We ran r2SCAN-L on Cr2CoB2 (space group Immm) and found that its theoretical bandgap energy is 0.0 eV.